Calculations on Li2Sn(BO3)2 (space group P-3) with r2SCAN+rVV10 yield a cell volume per atom of 10.3 Å3/atom.

Calculations on HfZrFeSi2 (space group C2/m) with DFT (r2SCAN) yield a heat of formation of -0.78 eV/atom.

Calculations on alpha-BaAl2Ge2 with DFT (r2SCAN) (remark: metallic, and in good metals electrons carry most of the heat) yield a K/μ of 1.50, a longitudinal elastic wave velocity (v_l) of 4.87 km/s, a transverse speed of sound of 2.89 km/s, an average elastic wave velocity v_m of 3.20 km/s, a Θ_D of 330 K and a κ_min of 0.71 W/m-K.

Calculations on Sr3Zn2Si3 (space group Cmcm) with DFT (r2SCAN) yield a CIELAB lightness L* of 72, a color coordinate a* of -4, a CIELAB b* of 0.00 and a chroma in the CIE L*a*b* colour space of 4.

With r2SCAN+rVV10, we obtain for Na2InAlS4 (space group I-4) a K/μ of 3.32, a longitudinal elastic wave velocity (v_l) of 4.19 km/s, a transverse speed of sound of 1.94 km/s, an average elastic wave velocity v_m of 2.19 km/s, a Θ_D of 226 K and a κ_min of 0.54 W/m-K.

Calculations on Mn6Ga2N (space group P4/mmm) with DFT (r2SCAN) yield a 3d orbital population per Mn atom (occupied states) of 5.5, a normalized first moment of the occupied Mn 3d projected density of states about E_F of -3.24 eV, a 4s orbital population per Ga atom (occupied states) of 1.4, a normalized first moment of the occupied Ga 4s projected density of states about E_F of -7.02 eV, a 4p orbital population per Ga atom (occupied states) of 2.9 and a normalized first moment of the occupied Ga 4p projected density of states about E_F of -3.23 eV.

Calculations on Tl3LaSm2S6 (space group C2/m) with r2SCAN+rVV10 yield a heat of formation of -1.72 eV/atom.

With DFT (r2SCAN), we obtain for SrMgZn2In (space group Imm2) a volume-normalised absorption cross-section of a small spherical particle in water over 400–700 nm of 20 μm²/μm³ and a volume-normalised absorption cross-section of a small spherical particle in water over 700–1350 nm of 6.2 μm²/μm³.

Calculations on MnTi2(PO4)3 (space group R-3c) with r2SCAN+U yield an ab-plane hole mass of 10 m_e and a c-axis hole mass m_h,c of 2.1 m_e.

With r2SCAN+rVV10, we obtain for K4MgCl6 (space group R-3c) a CBM effective mass of 0.45 m_e.

With r2SCAN shifted to the HSE06 gap + spin-orbit coupling, we obtain for BiNbO4 (space group C2/c) a refractive index (589 nm, 22° from c) of 2.13, a n_b(589 nm) of 2.60 and a refractive index for 589 nm light polarised at an angle of 43° to the a-axis of 2.62.

Calculations on ThScZn2Ga2 (space group P-3m1) with DFT (r2SCAN) yield an absorptive part of the interband relative permittivity at 3 eV of 16 and an absorptive part of the interband relative permittivity at 5 eV of 11.

Calculations on Ti2MnFe3 (space group R-3m) with DFT (r2SCAN) yield a volume-normalised absorption cross-section of a small spherical particle in water over 400–700 nm of 13 μm²/μm³ and a volume-normalised absorption cross-section of a small spherical particle in water over 700–1350 nm of 3.6 μm²/μm³.

With DFT (r2SCAN), we obtain for K2Li14Zr3O14 (space group Immm) an elastic stiffness C11 of 202 GPa, an elastic stiffness C12 of 55.5 GPa, an elastic stiffness C13 of 61.4 GPa, an elastic stiffness C22 of 144 GPa, an elastic stiffness C23 of 39.3 GPa and an elastic stiffness C33 of 161 GPa.

With DFT (r2SCAN), we obtain for La4IrSi (space group P2_1/m) a NN La–Ir separation of 2.83 Å and a NN La–Si separation of 3.12 Å.

Calculations on FeGa2GeO6 (space group C2/c) with r2SCAN+U yield a mean combined spin moment of each Fe atom and the polarization it induces of 4 μB.

Calculations on FrTcO4 (space group I4_1/amd) with hybrid DFT (HSE06) yield a theoretical electronic band gap of 5.02 eV.

Calculations on KEuPS4 (space group Pnma) with r2SCAN+rVV10 shifted to the HSE06 gap yield a theoretical absorption onset energy minus bandgap of 0.11 eV, a direct absorption onset at α = 10 μm⁻¹ of 2.83 eV, an α_dir(589 nm) of 0.00 per μm and a η_max of an ideal 0.5 μm thick solar cell (direct transitions only) of 15.1 %.

With DFT (r2SCAN), we obtain for ScNi2B2C (space group I4/mmm) a principal component of the electric field gradient at the carbon site of -2.19 ×10²¹ V/m² and a η of the EFG at C of 0.00.

Calculations on SrAuBi3 (space group Pmn2_1) with r2SCAN+rVV10 yield a 5d orbital population per Au atom (occupied states) of 9.7, a normalized first moment of the occupied Au 5d projected density of states about E_F of -4.73 eV, a 6s orbital population per Bi atom (occupied states) of 1.9, a normalized first moment of the occupied Bi 6s projected density of states about E_F of -11.00 eV, a 6p orbital population per Bi atom (occupied states) of 3.5 and a normalized first moment of the occupied Bi 6p projected density of states about E_F of -2.79 eV.

Calculations on YAg3S3 (space group R-3) with DFT (r2SCAN) yield an elastic stiffness C11 of 115 GPa, an elastic stiffness C12 of 66.9 GPa, an elastic stiffness C13 of 55.2 GPa, an elastic stiffness C33 of 79.9 GPa, an elastic stiffness C44 of 2.8 GPa and an elastic stiffness C14 of -2.0 GPa.

Calculations on La2Ni12P5 (space group P2_1/m) with DFT (r2SCAN) yield a mean atoms-in-molecules (AIM) charge on La of 1.55 e, a mean atoms-in-molecules (AIM) charge on Ni of 0.01 e and a mean atoms-in-molecules (AIM) charge on P of -0.63 e.

With r2SCAN+rVV10, we obtain for CeSb (space group Fm-3m) a CIELAB lightness L* of 69, a color coordinate a* of -2, a CIELAB b* of 2 and a chroma in the CIE L*a*b* colour space of 2.

With DFT (r2SCAN), we obtain for Hf2V3Ru (space group R-3m) a mean Bader atomic volume of hafnium of 15.3 Å³, a mean Bader atomic volume of vanadium of 14.2 Å³ and a mean Bader atomic volume of ruthenium of 23.2 Å³.